First-principles data

ZrAuGa in P6₃/mmc | sX-LDA (remark: doubtful: it includes the strain energy of another functional's geometry) | energy relative to the F-43m structure: -58.49 meV/atom
HfAuAl in P-6m2 | RPA@r²SCAN | energy relative to the F-43m structure: -11.28 meV/atom
ZrPdSn in P6₃/mmc | HSE06 (remark: doubtful: it includes the strain energy of another functional's geometry) | energy relative to the F-43m structure: 144.3 meV/atom
ZrNiCuAl in P-3m1 | HSE06 (remark: doubtful: it includes the strain energy of another functional's geometry) | energy relative to the F-43m structure: 14.99 meV/atom
ZrAuIn in P63mc | optB88-vdW (remark: doubtful: it includes the strain energy of another functional's geometry) | energy relative to the F-43m structure: 54.46 meV/atom
HfPtGe in Pnma | PBEsol | energy relative to the F-43m structure: 20.79 meV/atom
CuInSn in P4/nmm | HSE06 (remark: doubtful: it includes the strain energy of another functional's geometry) | energy relative to the F-43m structure: 12.55 meV/atom
ZrPtGe in P-6m2 | HSEsol (remark: doubtful: it includes the strain energy of another functional's geometry) | energy relative to the F-43m structure: 98.00 meV/atom